First-principles data

Crystal & Case & Functional & Al-Sb Wiberg bond order (bond to the leaving group) & Intrinsic atomic orbital charge on the central Al [e] & Intrinsic atomic orbital charge on the leaving Sb [e] & Al-O Wiberg bond order (forming bond) \\
\hline
first activated complex in the wet oxidation of the Al-Sb bond of AlSb cluster AlCl₂(H₂O)-SbH₂ by H₂O₂ in aqueous solution & 3 further explicit waters, etchant at 1 mol/L, multistep oxidation; at this point: Al-O forms & ωB97M-V/SMD//B3LYP-D4 & 0.91 & 0.87 & -0.02 & 0.15 \\